With binary-encounter-Bethe (BEB) theory on G0W0 levels//ωB97X-D3(BJ), we obtain for gaseous LaMe2(OH) (name: hydroxodimethyllanthanum) (remark: not checked against measurements) an electron-impact TICS at 10 eV of 0.871 Å², an electron-impact TICS at 12 eV of 1.93 Å², an electron-impact TICS at 15 eV of 4.25 Å², an electron-impact TICS at 20 eV of 7.75 Å², an electron-impact TICS at 30 eV of 12.2 Å² and an electron-impact TICS at 50 eV of 15.7 Å². Calculations on a free-standing (010) slab, 1.45 nm thick, of TiSi in Pnma, no. 62 (8-layer slab) with RPBE on rescaled r²SCAN geometries (remark: not checked against measurements) yield an energy ΔE above the bulk crystalline phase (T = 0 K) of 0.225 eV per atom and an excess energy per unit nominal surface area at 0 K of 1.74 J m-2. Calculations on CHCCHCHCHC* → CHCHCHC* + CHC* on the Ni/Si-terminated NiSi(010) surface (b < a < c) with r²SCAN+rVV10//rev-vdW-DF2 (remark: the same calculation in rev-vdW-DF2 missed its lab check; the surface itself rearranges; a much lower path may exist) yield a reaction barrier measured from the adsorbed reactant of 2.20 eV. With DFT-HSE06, we obtain for the Ni adatom on free-standing monolayer GeS (puckered) (remark: the same atoms are lower as another defect; such sites, shapes and spins missed their lab check) a shortest Ni–S interatomic distance at charge -2 of 2.15 Å and a Bader net charge on nickel in charge state -2 of -0.26 e. Calculations on SiH2I2 + HN(CH3)2 → SiHI2N(CH3)2 + H2 (gas-phase protonolysis) with transition-state theory with Eckart tunneling on CCSD(T)//ωB97X-D3(BJ) (remark: the same calculation in ωB97M-V missed its lab check on rates; its basis overbinds saddles with such heavy atoms, so the barrier is probably too low) yield a log10 k at 100 °C (high-pressure limit, k in cm³ molecule⁻¹ s⁻¹) of -30.5, a log10 k at 200 °C (high-pressure limit, k in cm³ molecule⁻¹ s⁻¹) of -27.4, a log10 k at 300 °C (high-pressure limit, k in cm³ molecule⁻¹ s⁻¹) of -25.2 and a log10 k at 400 °C (high-pressure limit, k in cm³ molecule⁻¹ s⁻¹) of -23.6. Calculations on the step Al(C2H5)(ad) + H(ad) → Al(ad) + C2H6(ad) on the Al termination of Ni2Al3(10-11) with harmonic transition-state theory on RPBE//rev-vdW-DF2 yield a 200 °C forward rate constant per site at unit coverages, log10(k/s⁻¹) of -5.1, a 300 °C forward rate constant per site at unit coverages, log10(k/s⁻¹) of -1.9, a 400 °C forward rate constant per site at unit coverages, log10(k/s⁻¹) of 0.3 and a log10 k_b (s⁻¹ per site, unit coverages) at 300 °C of -1.3. Calculations on a Ga atom (neighbours O at 1.83, 1.83 and 1.84 Å; H at 1.67 Å; nearest metal Ga at 2.98 Å; 1.67 Å from the defect) at an O vacancy holding one H (charge +1; as H on metal; the missing O was bonded to 3 Ga; nearest metals Ga at 1.9 Å, Ga at 2.2 Å, Ga at 2.5 Å, Ga at 3.4 Å and Ga at 3.4 Å) in amorphous In-Ga-O with In:Ga = 1:5 with DFT-r2SCAN (remark: such values missed their lab check; a learned potential made the glass; includes a lasting rearrangement of the glass; the sign means little, as η is near 1) yield a ⁷¹Ga QCC (C_Q) of 12.1 MHz and an asymmetry η_Q of the quadrupole coupling tensor of 0.90. Calculations on an extra C atom in amorphous Ta2N (mean over cells, no tunneling) with PBEsol + harmonic transition-state theory on rescaled r²SCAN geometries and vibrations (remark: not checked against measurements; a most stable site has a host atom moved to another place, and a lower one may have been missed; an unconverged hop may be higher; for H in metallic glasses such barriers are mostly above the measured ones; a learned potential made the glass; may be off by several orders of magnitude) yield a base-10 logarithm of the diffusivity in m²/s at 25 °C of -51.4, a base-10 logarithm of the diffusivity in m²/s at 100 °C of -42.4 and a base-10 logarithm of the diffusivity in m²/s at 400 °C of -26.4.